rev-vdW-DF2 gives the reaction Co(iPr-amd)2* → Co(iPr-amd)* + iPr-amd* on Si-terminated CoSi2(111) precovered with 0.7 iPr-amd per nm² (1.49 nm² cell, iPr-amd: N,N'-diisopropylacetamidinate) (remark: this method missed its lab check on clean surfaces' barriers; a lower path may have been missed; only an estimate, as no saddle converged) an activation barrier from the adsorbed reactant of 1.81 eV and an energy of the transition state relative to the gas-phase reactant of 0.28 eV.
r²SCAN+rVV10 gives the reaction OH* + H2O2 → OOH* + H2O (surface group's replacement) on hydroxylated wurtzite ZnO(0001), with 5.6 bridging OH per nm² (1.08 nm² cell) (remark: not checked against measurements; the polar slab has an unscreened field) an adsorption energy before reaction (negative if bound) of -1.61 eV.
binary-encounter-Bethe (BEB) theory on Hartree-Fock orbitals with an ωB97M-V threshold gives gaseous AsOF2 (name: difluorooxoarsenic) (remark: not checked against measurements; its ionization threshold is unsure) an electron-impact ionization rate coefficient (Maxwellian electrons, kT = 2 eV) of 2.7e-17 m³/s.
CCSD(T)//ωB97X-D3(BJ) gives gaseous NbI5 (name: niobium pentaiodide) (remark: not checked against measurements; this method's vertical and adiabatic electronic energies are in an impossible order, so at least one is poor) an adiabatic electron affinity of 3.51 eV.
DFT (r2SCAN) gives interstitial Li at the Lomer edge dislocation in Ge (space group Fd-3m) (Burgers vector 1/2⟨110⟩, line along ⟨110⟩, glide plane (001), core structure: 5/7 ring, one defect per 16.1 Å of line) (remark: the crystal between the cell's cores is strongly sheared) a distance from Li to its nearest atom (at the core, charge +1) of 2.86 Å, a Löwdin charge of Li (at the core, charge +1) of 0.75 e, a distance of its best site from the core's centre (charge +1) of 0.9 Å and an excess Voronoi volume of its best site in the clean core (charge +1) of 10.2 %.
RPBE//rev-vdW-DF2 gives the reaction Ni(tmeda)(C2H5)Cl* → Ni(tmeda)Cl* + C2H5* on Al-terminated NiAl(100) (tmeda: tetramethylethylenediamine) (remark: this method puts whole depositions too far uphill; a bond is so stretched that an adsorbate may be little more than its pieces; a pose with a barely broken bond is lower) a reaction energy (each species adsorbed separately) of -2.49 eV.
DFT (r2SCAN) gives cleavage on the (100) plane of ZrO2 (space group P42/nmc) (tetragonal structure, cut between atomic planes 1.80 Å apart, with Zr and O outermost on both sides) a traction (at a rigid opening of 0.15 Å) of 20.5 GPa, a traction (at a rigid opening of 0.3 Å) of 30.1 GPa, a traction (at a rigid opening of 0.45 Å) of 33.2 GPa, a traction (at a rigid opening of 0.49 Å) of 33.3 GPa, a traction (at a rigid opening of 0.6 Å) of 32.5 GPa and a traction (at a rigid opening of 0.8 Å) of 28.9 GPa.
hybrid DFT (HSE06) gives B on Mg's site next to Sc on Mg's site in MgO (space group Fm-3m) (in its lowest form at each charge) (remark: not checked against measurements) a lowest principal value of the elastic dipole (positive if it expands the crystal) (charge 0) of 1.2 eV, a middle principal value of the elastic dipole (positive if it expands the crystal) (charge 0) of 12.2 eV and a highest principal value of the elastic dipole (positive if it expands the crystal) (charge 0) of 20.7 eV.
hybrid DFT (HSE06) gives H(i) diffusion in cubic Sc2O3 (path: the lowest for long-range travel, charge -1) (remark: a rival form or path lies close; not checked against measurements) a migration volume (positive if pressure raises the barrier) of 1.4 Å³, a slope of the migration barrier with tensile biaxial strain in the (001) plane (minimum over orientations) of -50 meV/%, a slope of the migration barrier with tensile biaxial strain in the (001) plane (maximum over orientations) of 37 meV/%, a slope of the migration barrier with tensile strain under uniaxial stress along [110] (minimum over orientations) of -65 meV/% and a slope of the migration barrier with tensile strain under uniaxial stress along [110] (maximum over orientations) of 40 meV/%.
rev-vdW-DF2 gives SiCl3* on NiSi2(111) (Si-terminated) with 5.2 Cl per nm² pre-adsorbed (simulation cell of 1.15 nm² in the surface plane) (remark: this method missed its lab check on clean surfaces) a formation energy (against HCl(g), SiH4(g) and H2(g)) of -2.87 eV and a change in adsorption energy from the clean surface (positive if weaker) of 0.46 eV.
DFT (r2SCAN) predicts that Ni_i in amorphous GeS2 (charge state +1, averaged over the lowest-energy site in each cell) (remark: this method missed its lab check; a learned potential made the glass; the guest binds to a flaw of the glass in some cells; charge or spin leaves the guest in some cells) has a distance from Ni to its nearest atom of 2.25 Å.
RPBE//r²SCAN+rVV10 gives a neutral N atom on Si's site in clean Si(001)-2×1 with its top two layers of Ge (2.36 nm² slab cell) (remark: r2SCAN+rVV10 missed its lab check; includes a rearrangement of the surface) a segregation energy from the ninth atomic layer to the third atomic layer (under a dimer row) (negative if favourable) of -1.06 eV, a segregation energy from the ninth atomic layer to the fourth atomic layer (between the dimer rows) (negative if favourable) of -0.23 eV, a segregation energy from the ninth atomic layer to the fourth atomic layer (under a dimer row) (negative if favourable) of -1.12 eV and a segregation energy from the ninth atomic layer to the sixth atomic layer (negative if favourable) of -0.06 eV.
r²SCAN on r²SCAN+rVV10 geometries gives the reaction Sn-O + H2 → Sn-H + H-O of one molecule with one Sn-O bond in ZnSnO3 in the amorphous state (one site selected for a low-lying product, d(Sn–O) = 1.96 Å, attacked Sn with 5 O neighbors, leaving O with 1 Sn and 2 Zn, ∠ at O = 110° and 112° from this bond) (remark: barely checked against measurements; a learned potential made the glass; other bonds change too; probably about 0.2 eV too low, to judge by coupled cluster on molecules; the search is unsure in glasses with a metal; reducing the cations instead may be far more favourable; the attacked bond doesn't fully break) a transition-state energy (relative to the free gas and the empty glass) of 1.66 eV and an activation barrier (from the molecule's lowest state beside the bond) of 0.92 eV.
HSE06 ΔSCF predicts that an added F atom (bonded to 2 Hf at 2.12 to 2.18 Å with an angle of 109°; 1.0 Å into the amorphous HfO2 from the interface) at an O vacancy with added 2 F (charge 0; 0.5 Å into the amorphous HfO2 from the interface) in a stack of a-HfO2 on a-SiO2 (remark: atoms' shifts narrowly missed their lab check; one small model of the interface; includes a wider rearrangement of the stack) has a core-level F 1s binding energy (from the valence band maximum of amorphous HfO2, calibrated to one measured line) of 681.80 eV.
HSE06 ΔSCF on r²SCAN geometries predicts that the H(i)-Na(Cd) associate in zincblende CdTe (charge 0, atom: Cd with 4 Te at 2.79 to 2.91 Å and 1 Na at 3.28 Å, 3.3 Å from the defect) (remark: such values missed their lab check, which had only other elements) has a core-level Cd 3d binding-energy shift (relative to the perfect crystal) of 0.00 eV.
DFT-PBEsol predicts that the band of the wag of CH2 bonded to C and N (mixed with the umbrella of CH3 bonded to C; 2 modes per cell) at the reacting site before the step (O)2Hf(NEtMe)2* + H2O → (O)2Hf(NEtMe)(OH)* + HNEtMe (earlier: Hf(NEtMe)4 binds at O-H and loses NEtMe as HNEtMe, then the grafted group loses NEtMe as HNEtMe to another O-H) on amorphous SiO2 with 4.1 OH per nm² (1.5 nm² cell) (remark: not checked against measurements; one small patch, and a learned potential made the glass; rough, from few k-points) has an infrared intensity (per cell, summed over both in-plane directions) of 13 km/mol.